Compound & Space group & Functional & Result \\
\hline
KAg$_2$IBr$_8$ & P$\bar{1}$, no. 2 & r²SCAN+rVV10 & number of 3p electrons per potassium atom in filled states 6.0; K 3p-band center vs. VBM (occupied states) -12.45 eV; number of 4d electrons per silver atom in filled states 9.7; Ag 4d-band center vs. VBM (occupied states) -3.33 eV; number of 5p electrons per iodine atom in filled states 4.2; number of 4p electrons per bromine atom in filled states 5.4 \\
Am$_2$ON & R$\bar{3}$m, no. 166 & r2SCAN meta-GGA & saturation magnetic polarisation J$_s$ 2.37 T; spin polarization at E$_F$ 97 % \\
LaCu2As2O4Te2 & C2/m & r2SCAN meta-GGA & E$_f$ -1.38 eV per atom \\
BaV$_6$S$_8$ & R$\bar{3}$, no. 148 & r2SCAN meta-GGA & atomic volume 19.3 Å^3/atom \\
RbSn$_3$Cl$_7$ & C2/m, no. 12 & r²SCAN+rVV10 & energy above the hull (EAH) 79 meV/atom; cohesive energy (E$_{coh}$) 3.22 eV per atom; calculated density 3.69 g/cm³; SOC-corrected formation energy -1.357 eV per atom \\
LaOBr & P4/nmm, no. 129 & r2SCAN meta-GGA & E(VB) − E(VB−1) 0.00 eV \\
YPtAl & P2$_1$/m, no. 11 & r2SCAN meta-GGA & E$_f$ -1.22 eV per atom \\
C$_9$H$_{15}$NO$_7$ & P2$_1$, no. 4 & r²SCAN+rVV10 & electron effective mass along [100] 1.8 m_e; m$_e$*[010] 2.5 m_e; electron effective mass perpendicular to the ab plane 40 m_e \\